SrRu2Ge2 in I4/mmm, tetragonal by LAK => volume 20.1 Å³/atom